Within r2SCAN, monoclinic CeSrRb2O4 in P2/m, monoclinic is found to have a distance to the convex hull of 0.0 meV per atom, a cohesive energy of the solid of 5.01 eV atom⁻¹ and a density of 5.12 g cm⁻³.
Within r2SCAN, orthorhombic InZnY4O in Cmcm, orthorhombic is found to have a computed VBM–CBM gap of 0.00 eV.
triclinic Na4Sn4C6O12F6 in P-1, triclinic was studied in HSE06, where its computed minimum direct band gap equals 3.35 eV, its computed Eg (with SOC) equals 3.34 eV and its computed SOC-corrected minimum direct gap equals 3.34 eV.
monoclinic TiNaBr4 in P2/m, monoclinic was studied in r2SCAN+U+rVV10, where its depth of the opposite-spin VBM below the overall VBM equals 0.69 eV and its E_CBM(opposite spin) − E_CBM equals 0.61 eV.